With r2SCAN, we obtain for a suspended (111)-oriented film, 0.74 nm in thickness, of AlNi (Pm-3m) (9 atomic layers thick, Al-terminated top and bottom, top side covered with 7.1 ordered O adatoms per nm², current in the [1-21] direction at 300 K) (remark: not checked against measurements) a conductance per unit width in the ballistic limit (Fermi energy shifted by -0.2 eV) of 5.16 G₀/nm, a conductance per unit width in the ballistic limit (Fermi energy shifted by -0.1 eV) of 4.65 G₀/nm, a conductance per unit width in the ballistic limit (Fermi energy shifted by +0.1 eV) of 5.94 G₀/nm and a conductance per unit width in the ballistic limit (Fermi energy shifted by +0.2 eV) of 6.88 G₀/nm. Calculations on a suspended (111)-oriented film, 0.43 nm in thickness, of AlRu (Pm-3m) (5 atomic layers, Al-terminated on both sides, T = 300 K, transport along [1-21]) with PBEsol + non-self-consistent spin-orbit coupling on rescaled r2SCAN geometries (remark: not checked against measurements; functionals differ widely on its moments) yield a conductance per unit width in the ballistic limit (Fermi energy shifted by -0.2 eV) of 4.20 G₀/nm, a conductance per unit width in the ballistic limit (Fermi energy shifted by -0.1 eV) of 4.20 G₀/nm, a conductance per unit width in the ballistic limit (Fermi energy shifted by +0.1 eV) of 5.08 G₀/nm and a conductance per unit width in the ballistic limit (Fermi energy shifted by +0.2 eV) of 5.53 G₀/nm. Calculations on a suspended (101)-oriented film, 2.97 nm in thickness, of WSi2 (I4/mmm) (30 atomic planes, Si termination top and bottom, bulk-truncated d12(Si–W) = 0.99 Å, 300 K, I ∥ [010]) with r2SCAN (remark: not checked against measurements) yield a Sharvin conductance per unit width of 10.3 G₀/nm, an area-specific ballistic conductance G_bal/A of 0.269 ×10¹⁵ S/m², a ballistic conductance per unit area normalised by its bulk value of 2.09 and a (σ/τ)/(σ/τ)_bulk at equal constant τ of 1.30. With RPBE on rescaled r2SCAN geometries, we obtain for a suspended (10-10)-oriented film, 0.35 nm in thickness, of VSi2 (P6222) (5 atomic planes thick, silicon outermost on each side, initially 0.64 Å from the silicon plane beneath, conduction along [0001] at 300 K) (remark: not checked against measurements; functionals differ widely on its moments) a Sharvin conductance per unit width of 3.27 G₀/nm, an area-specific ballistic conductance G_bal/A of 0.719 ×10¹⁵ S/m², a ballistic conductance per unit area normalised by its bulk value of 1.74, a (σ/τ)/(σ/τ)_bulk at equal constant τ of 2.34 and a majority-spin fraction of the ballistic conductance of 49 %. With r2SCAN, we obtain for a suspended (100)-oriented film, 0.77 nm in thickness, of NiSi (Pnma) (atomic layers: 12, termination: Si on Ni (both surfaces), as-cut outer layer spacing: 0.87 Å, adsorbate: Cl (ordered, top surface), coverage: 5.4 atoms/nm², temperature: 300 K, current direction: [001]) (remark: not checked against measurements) a Sharvin conductance per unit width of 3.25 G₀/nm, an area-specific ballistic conductance G_bal/A of 0.328 ×10¹⁵ S/m², a ballistic conductance per unit area normalised by its bulk value of 0.653, a (σ/τ)/(σ/τ)_bulk at equal constant τ of 0.358 and a ballistic conductance relative to the clean film along the same crystal direction of 0.821. With RPBE on rescaled r2SCAN geometries, we obtain for a suspended (001)-oriented film, 2.98 nm in thickness, of TiSi2 (Fddd) (14-atomic-layer slab, current in the [100] direction at 300 K, axes chosen so that a < b < c) (remark: not checked against measurements) a conductance per unit width in the ballistic limit (Fermi energy shifted by -0.2 eV) of 24.6 G₀/nm, a conductance per unit width in the ballistic limit (Fermi energy shifted by -0.1 eV) of 23.0 G₀/nm, a conductance per unit width in the ballistic limit (Fermi energy shifted by +0.1 eV) of 21.7 G₀/nm and a conductance per unit width in the ballistic limit (Fermi energy shifted by +0.2 eV) of 22.3 G₀/nm. Calculations on a suspended (100)-oriented film, 0.71 nm in thickness, of CoSi2 (Fm-3m) (5 atomic layers thick, Si-terminated top and bottom, top side covered with 7.1 ordered Cl adatoms per nm², current in the [011] direction at 300 K) with r2SCAN (remark: not checked against measurements) yield a conductance per unit width in the ballistic limit (Fermi energy shifted by -0.2 eV) of 7.73 G₀/nm, a conductance per unit width in the ballistic limit (Fermi energy shifted by -0.1 eV) of 6.96 G₀/nm, a conductance per unit width in the ballistic limit (Fermi energy shifted by +0.1 eV) of 6.92 G₀/nm and a conductance per unit width in the ballistic limit (Fermi energy shifted by +0.2 eV) of 7.22 G₀/nm. With PBEsol on rescaled r2SCAN geometries, we obtain for a suspended (110)-oriented film, 1.17 nm in thickness, of Ta (Im-3m) (5 atomic layers thick, top surface covered by an ordered nitrogen overlayer at 6.5 atoms nm⁻², T = 300 K, current ∥ [1-1-1]) (remark: not checked against measurements) a conductance per unit width in the ballistic limit (Fermi energy shifted by -0.2 eV) of 16.1 G₀/nm, a conductance per unit width in the ballistic limit (Fermi energy shifted by -0.1 eV) of 15.7 G₀/nm, a conductance per unit width in the ballistic limit (Fermi energy shifted by +0.1 eV) of 15.0 G₀/nm and a conductance per unit width in the ballistic limit (Fermi energy shifted by +0.2 eV) of 14.7 G₀/nm. With PBEsol + non-self-consistent spin-orbit coupling on rescaled r2SCAN geometries, we obtain for a free-standing 0.43 nm thick (0001) film of Ru (P63/mmc) (2 atomic layers, 300 K, current along [11-20]) (remark: not checked against measurements) a conductance per unit width in the ballistic limit (Fermi energy shifted by -0.2 eV) of 9.72 G₀/nm, a conductance per unit width in the ballistic limit (Fermi energy shifted by -0.1 eV) of 9.40 G₀/nm, a conductance per unit width in the ballistic limit (Fermi energy shifted by +0.1 eV) of 9.24 G₀/nm and a conductance per unit width in the ballistic limit (Fermi energy shifted by +0.2 eV) of 11.9 G₀/nm. Calculations on a free-standing 3.01 nm thick (111) film of RhAl (Pm-3m) (35 atomic layers, both faces Al-terminated, 300 K, current along [10-1]) with r2SCAN (remark: not checked against measurements) yield a Sharvin conductance per unit width of 14.1 G₀/nm, an area-specific ballistic conductance G_bal/A of 0.364 ×10¹⁵ S/m², a ballistic conductance per unit area normalised by its bulk value of 0.885 and a (σ/τ)/(σ/τ)_bulk at equal constant τ of 0.675. With PBEsol + non-self-consistent spin-orbit coupling on rescaled r2SCAN geometries, we obtain for a free-standing 2.2 nm thick (111) film of Rh (Fm-3m) (10 atomic layers, 300 K, current along [1-21]) (remark: not checked against measurements; functionals differ widely on its moments) a conductance per unit width in the ballistic limit (Fermi energy shifted by -0.2 eV) of 52.6 G₀/nm, a conductance per unit width in the ballistic limit (Fermi energy shifted by -0.1 eV) of 51.9 G₀/nm, a conductance per unit width in the ballistic limit (Fermi energy shifted by +0.1 eV) of 49.8 G₀/nm and a conductance per unit width in the ballistic limit (Fermi energy shifted by +0.2 eV) of 49.8 G₀/nm. With RPBE on rescaled r2SCAN geometries, we obtain for a suspended (111)-oriented film, 0.73 nm in thickness, of Mo (Im-3m) (8 atomic layers thick, top surface covered by an ordered nitrogen overlayer at 5.8 atoms nm⁻², T = 300 K, current ∥ [10-1]) (remark: not checked against measurements) a Sharvin conductance per unit width of 3.69 G₀/nm, an area-specific ballistic conductance G_bal/A of 0.390 ×10¹⁵ S/m², a ballistic conductance per unit area normalised by its bulk value of 0.334, a (σ/τ)/(σ/τ)_bulk at equal constant τ of 0.0908 and a ballistic conductance relative to the clean film along the same crystal direction of 0.517. Calculations on a suspended (100)-oriented film, 0.44 nm in thickness, of CoSi (P213) (slab of 8 atomic layers ending in Co/Si on each side, both truncated 1.32 Å above the next Co/Si plane, 300 K, current flow along the in-plane <100> axis of lower conductance) with RPBE on rescaled r2SCAN geometries (remark: not checked against measurements; functionals differ widely on its moments) yield a Sharvin conductance per unit width of 3.01 G₀/nm, an area-specific ballistic conductance G_bal/A of 0.523 ×10¹⁵ S/m², a ballistic conductance per unit area normalised by its bulk value of 6.94, a (σ/τ)/(σ/τ)_bulk at equal constant τ of 7.39 and a majority-spin fraction of the ballistic conductance of 47 %. With RPBE on rescaled r2SCAN geometries, we obtain for a free-standing 3.05 nm thick (110) film of Ag (Fm-3m) (21 atomic layers, 300 K, current along [1-10]) (remark: not checked against measurements) a Sharvin conductance per unit width of 34.3 G₀/nm, an area-specific ballistic conductance G_bal/A of 0.851 ×10¹⁵ S/m², a ballistic conductance per unit area normalised by its bulk value of 0.983 and a (σ/τ)/(σ/τ)_bulk at equal constant τ of 0.950. Calculations on a suspended (110)-oriented film, 0.76 nm in thickness, of Cu (Fm-3m) (6 atomic layers thick, top surface covered by an ordered chlorine overlayer at 5.5 atoms nm⁻², T = 300 K, current ∥ [1-10]) with RPBE on rescaled r2SCAN geometries (remark: not checked against measurements) yield a Sharvin conductance per unit width of 8.21 G₀/nm, an area-specific ballistic conductance G_bal/A of 0.817 ×10¹⁵ S/m², a ballistic conductance per unit area normalised by its bulk value of 0.730, a (σ/τ)/(σ/τ)_bulk at equal constant τ of 0.580 and a ballistic conductance relative to the clean film along the same crystal direction of 0.659. With PBEsol + non-self-consistent spin-orbit coupling on rescaled r2SCAN geometries, we obtain for a suspended (111)-oriented film, 1.11 nm in thickness, of Ir (Fm-3m) (5 atomic layers thick, top surface covered by an ordered fluorine overlayer at 7.8 atoms nm⁻², T = 300 K, current ∥ [1-21]) (remark: not checked against measurements) a conductance per unit width in the ballistic limit (Fermi energy shifted by -0.2 eV) of 21.2 G₀/nm, a conductance per unit width in the ballistic limit (Fermi energy shifted by -0.1 eV) of 21.4 G₀/nm, a conductance per unit width in the ballistic limit (Fermi energy shifted by +0.1 eV) of 19.8 G₀/nm and a conductance per unit width in the ballistic limit (Fermi energy shifted by +0.2 eV) of 18.8 G₀/nm. With PBEsol on rescaled r2SCAN geometries, we obtain for a suspended (0001)-oriented film, 3.02 nm in thickness, of Os (P63/mmc) (14 monolayers, 300 K, transport along [1-100]) (remark: not checked against measurements) a conductance per unit width in the ballistic limit (Fermi energy shifted by -0.2 eV) of 48.9 G₀/nm, a conductance per unit width in the ballistic limit (Fermi energy shifted by -0.1 eV) of 47.1 G₀/nm, a conductance per unit width in the ballistic limit (Fermi energy shifted by +0.1 eV) of 47.9 G₀/nm and a conductance per unit width in the ballistic limit (Fermi energy shifted by +0.2 eV) of 48.8 G₀/nm. With r2SCAN, we obtain for a suspended (111)-oriented film, 1.18 nm in thickness, of ScAl3 (Pm-3m) (5 monolayers, 300 K, transport along [1-21]) (remark: not checked against measurements) a conductance per unit width in the ballistic limit (Fermi energy shifted by -0.2 eV) of 5.57 G₀/nm, a conductance per unit width in the ballistic limit (Fermi energy shifted by -0.1 eV) of 4.97 G₀/nm, a conductance per unit width in the ballistic limit (Fermi energy shifted by +0.1 eV) of 5.73 G₀/nm and a conductance per unit width in the ballistic limit (Fermi energy shifted by +0.2 eV) of 6.35 G₀/nm. With RPBE on rescaled r2SCAN geometries, we obtain for a free-standing 0.78 nm thick (001) film of MoSi2 (I4/mmm) (6 atomic layers, both faces Si-terminated and cut 1.29 Å above the next Mo layer, with 9.7 H atoms/nm² adsorbed in an ordered layer on the top face, 300 K, current along [010]) (remark: not checked against measurements) a Sharvin conductance per unit width of 7.04 G₀/nm, an area-specific ballistic conductance G_bal/A of 0.692 ×10¹⁵ S/m², a ballistic conductance per unit area normalised by its bulk value of 6.20 and a (σ/τ)/(σ/τ)_bulk at equal constant τ of 3.64. Calculations on a suspended (110)-oriented film, 0.34 nm in thickness, of AlPt (P213) (6 atomic layers, Al termination top and bottom, bulk-truncated d12 = 0.65 Å to the mixed Al/Pt layer, 300 K, I ∥ [001]) with RPBE on rescaled r2SCAN geometries (remark: not checked against measurements) yield a conductance per unit width in the ballistic limit (Fermi energy shifted by -0.2 eV) of 4.30 G₀/nm, a conductance per unit width in the ballistic limit (Fermi energy shifted by -0.1 eV) of 4.51 G₀/nm, a conductance per unit width in the ballistic limit (Fermi energy shifted by +0.1 eV) of 4.79 G₀/nm and a conductance per unit width in the ballistic limit (Fermi energy shifted by +0.2 eV) of 4.31 G₀/nm. With PBEsol + non-self-consistent spin-orbit coupling on rescaled r2SCAN geometries, we obtain for a suspended (0001)-oriented film, 0.8 nm in thickness, of MoP (P-6m2) (5 atomic layers thick, Mo-terminated top and bottom, top side covered with 5.5 ordered N adatoms per nm², current in the [11-20] direction at 300 K) (remark: not checked against measurements) a conductance per unit width in the ballistic limit (Fermi energy shifted by -0.2 eV) of 5.32 G₀/nm, a conductance per unit width in the ballistic limit (Fermi energy shifted by -0.1 eV) of 4.68 G₀/nm, a conductance per unit width in the ballistic limit (Fermi energy shifted by +0.1 eV) of 4.15 G₀/nm and a conductance per unit width in the ballistic limit (Fermi energy shifted by +0.2 eV) of 4.17 G₀/nm. With PBEsol on rescaled r2SCAN geometries, we obtain for a free-standing 3.1 nm thick (111) film of Au (Fm-3m) (13 atomic layers, 300 K, current along [1-21]) (remark: not checked against measurements) a Sharvin conductance per unit width of 33.7 G₀/nm, an area-specific ballistic conductance G_bal/A of 0.853 ×10¹⁵ S/m², a ballistic conductance per unit area normalised by its bulk value of 0.966 and a (σ/τ)/(σ/τ)_bulk at equal constant τ of 0.947.